DFT results

At the r²SCAN level, a vacancy–S defect pair (VO–SO) in monoclinic HfO2 (charge state 0, at the O site coordinated by 3 Hf at 2.04–2.14 Å) shows a Bader charge on a single Hf atom at 3.0 Å from the defect centre of 2.55 e, a Bader charge on a single O atom at 3.3 Å from the defect centre of -1.36 e, a Bader charge on a single O atom at 3.4 Å from the defect centre of -1.29 e, a ⟨q_Bader⟩ over 3 O atoms at 3.5 Å from the defect centre of -1.34 e, a Bader charge on a single Hf atom at 3.7 Å from the defect centre of 2.59 e and a ⟨q_Bader⟩ over 2 O atoms at 3.8 Å from the defect centre of -1.33 e.